Computed values

Calculations on rhombohedral Sc7Se6S (No. 148) with r2SCAN yield a formation energy of -1.86 eV per atom.

Calculations on orthorhombic KTi2SbO6 (No. 25) with r2SCAN yield a formation energy of -2.67 eV per atom.